{"compound": "LuPt2B", "space_group": "P6222", "method": "r²SCAN with the coupling to phonons", "Sommerfeld coefficient γ in r2SCAN [mJ/(mol K²)]": 2.55}
{"compound": "Ni6MgSc12", "space_group": "Im-3", "method": "r2SCAN meta-GGA", "ratio of the second-greatest to the greatest of the three principal plasma energies": 1, "share of sunlight that a flat surface absorbs [%]": 41, "transmittance of daylight through a film 10 nm thick [%]": 25, "plasmonic quality −ε1/ε2 at 633 nm": 0.00, "reflectance at 633 nm [%]": 52, "contrast of the reflectance between polarisations at 633 nm [points]": 0}
{"compound": "RhNiTeO6", "space_group": "P42nm", "method": "r²SCAN+U", "remark": "the magnetic order is undecided", "net magnetic moment [μB/atom]": 0.33}
{"compound": "PtMgSr", "space_group": "Pnma", "method": "r²SCAN, from the Fermi surface", "mean plasma frequency [eV]": 3.73}
{"compound": "GaNbOs2", "space_group": "Fm-3m", "method": "the Boltzmann equation for a metal (r²SCAN, scaled by Ziman's formula, with PBEsol's spin-orbit correction)", "phonon-limited resistivity at 77 K by Ziman's formula [μΩ cm]": 4.84}
{"compound": "GaZn2CuSe4", "space_group": "I-4", "method": "HSE06 hybrid DFT", "theoretical band gap [eV]": 1.68}
{"compound": "(011)-oriented ReY2C2 surface", "space_group": "Pnma", "method": "r2SCAN meta-GGA", "work function [eV]": 2.29}
{"compound": "(010)-oriented SnTi2Sc surface", "space_group": "Cmcm", "method": "r2SCAN meta-GGA", "surface energy [J/m2]": 0.85}
{"compound": "(001)-oriented tetragonal lead titanate surface", "space_group": "P4mm", "method": "r2SCAN meta-GGA", "remark": "may be polar", "surface energy [J/m2]": 2.24}
{"compound": "Rh6LaSi4", "space_group": "P-6m2", "method": "DFT (PBEsol)", "resistivity at 300 K of a square wire 8 nm wide [μΩ cm]": 35.8}
{"compound": "Bi3SrO6", "space_group": "R-3", "method": "r2SCAN meta-GGA", "volume [Å³/atom]": 16.4}
{"compound": "Sc2GaGe", "space_group": "Amm2", "method": "r2SCAN meta-GGA", "bulk modulus [GPa]": 92}
{"compound": "(100)-oriented Al2Ag3Rb surface", "space_group": "Cmcm", "method": "r2SCAN meta-GGA", "work function [eV]": 2.19}
{"compound": "SnInBr3", "space_group": "R3c", "method": "HSE06 hybrid DFT", "volume [Å³/atom]": 41.3}
{"compound": "magnesium orthogermanate (Mg2GeO4)", "space_group": "P-3m1", "system": "(11-21) surface plane", "method": "r2SCAN meta-GGA", "ionization energy [eV]": 6.37}
{"compound": "Pd3Rb2Se4", "space_group": "Fddd", "method": "r²SCAN+rVV10", "theoretical band gap [eV]": 1.04}
{"compound": "Pt5Ge2", "space_group": "C2/c", "method": "r2SCAN meta-GGA", "net magnetic moment [μB/atom]": 0.00}
{"compound": "distrontium germanide (Sr2Ge)", "space_group": "Fm-3m", "method": "HSE06 hybrid DFT", "theoretical band gap [eV]": 0.77}
{"compound": "(120)-oriented CsGeB3O7 surface", "space_group": "Pna21", "method": "r2SCAN meta-GGA", "ionization energy [eV]": 5.91}
{"compound": "Ga4GeBi2Te", "space_group": "I-42m", "method": "r²SCAN+rVV10", "shear modulus [GPa]": 28, "Young's modulus [GPa]": 72}
{"compound": "SnLaO", "space_group": "P4/nmm", "method": "Boltzmann equation in r²SCAN", "remark": "without scattering by electrons; metallic, and in good metals electrons carry most of the heat; the lattice part leaves out scattering by electrons, so may be too high", "electronic thermal conductivity by Wiedemann Franz at 300 K (r2SCAN) [W/(m K)]": 16.00, "ratio of the best direction's lattice thermal conductivity to the worst's at 300 K by the Boltzmann equation in r2SCAN": 4.39, "lattice thermal conductivity in its worst direction at 300 K by the Boltzmann equation in r2SCAN [W/(m K)]": 0.86, "mean lattice thermal conductivity at 300 K by the Boltzmann equation in r2SCAN [W/(m K)]": 2.81}
{"compound": "half-Heusler MgPtSb", "space_group": "F-43m", "system": "wavelength: 633, thickness: 10", "method": "DFT (PBEsol)", "mean absorption of a small sphere in water from 400 to 700 nm [μm² per μm³]": 19.6, "mean absorption of a small sphere in water from 700 to 1350 nm [μm² per μm³]": 10.2, "mean ε2 of the transitions between bands from 800 to 2500 nm": 10.6}
{"compound": "Mg4Se3S", "space_group": "Pmm2", "method": "r²SCAN+rVV10", "lattice thermal conductivity along a at 300 K by the Boltzmann equation in r2SCAN [W/(m K)]": 17.20, "lattice thermal conductivity along b at 300 K by the Boltzmann equation in r2SCAN [W/(m K)]": 13.76, "lattice thermal conductivity along c at 300 K by the Boltzmann equation in r2SCAN [W/(m K)]": 13.19, "free path beyond which half of the heat is carried at 300 K by the Boltzmann equation in r2SCAN [nm]": 97.6, "mean lattice thermal conductivity with one isotope of each element at 300 K by the Boltzmann equation in r2SCAN [W/(m K)]": 15.68, "share of the heat-carrying phonons' scattering that is by four-phonon collisions at 300 K by the Boltzmann equation in r2SCAN [%]": 12.1}
{"compound": "(110)-oriented InHfCu2 surface", "space_group": "Fm-3m", "method": "r2SCAN meta-GGA", "surface energy [J/m2]": 1.57}
{"compound": "ZrSeS", "space_group": "P3m1", "method": "r²SCAN+rVV10", "formation energy [eV/atom]": -1.68}
{"compound": "SnAuY2", "space_group": "Amm2", "method": "r2SCAN meta-GGA", "shear modulus [GPa]": 42, "Young's modulus [GPa]": 108}
{"compound": "Sc5Ir2Ga5", "space_group": "Immm", "system": "(011) surface", "method": "r2SCAN meta-GGA", "work function [eV]": 3.27}
{"compound": "PrRu3B2", "space_group": "P6/mmm", "method": "DFT (PBEsol)", "resistivity at 300 K of a square wire 8 nm wide [μΩ cm]": 28.1}
{"compound": "Sn5SbTe4", "space_group": "I4/mmm", "method": "DFT (PBEsol)", "phonon-limited resistivity at 300 K [μΩ cm]": 60.0}
{"compound": "Cu3MgFe2O8", "space_group": "C2/m", "system": "temperature: 300", "method": "r²SCAN+U", "remark": "without scattering by electrons or spins", "lattice thermal conductivity in its best direction at 300 K by the Boltzmann equation in r2SCAN+U [W/(m K)]": 19.06, "mean lattice thermal conductivity with one isotope of each element at 300 K by the Boltzmann equation in r2SCAN+U [W/(m K)]": 17.01, "lattice thermal conductivity along a at 300 K by the Boltzmann equation in r2SCAN+U [W/(m K)]": 17.83, "lattice thermal conductivity along b at 300 K by the Boltzmann equation in r2SCAN+U [W/(m K)]": 19.06, "lattice thermal conductivity along c at 300 K by the Boltzmann equation in r2SCAN+U [W/(m K)]": 13.70}
{"compound": "La3AlS6", "space_group": "Cmc21", "method": "phonons at Γ and the response to a field (r²SCAN)", "static permittivity, as AMSET was given it": 13.1, "polar phonon's effective energy [meV]": 35}
{"compound": "wolframite-type indium vanadate", "method": "the Bethe-Salpeter equation for an X-ray absorption spectrum (on r²SCAN's bands)", "remark": "at one of O's 2 sites", "cross-section at the first peak of the O K edge by the Bethe-Salpeter equation [Mb]": 2.21}